Simulation summary

Compound; Symmetry; Theory; Theoretical energy band gap [eV]
monoclinic ordered Cs2SnI3.5Br2.5; #6; HSE06 hybrid DFT; 1.26
hexagonal SnAg2Cs3As3; #189; r2SCAN+rVV10; 0.00
rhombohedral Ag3CsS2; #166; HSEsol; 2.48
hexagonal Ga2InAu2; #194; r2SCAN meta-GGA; 0.00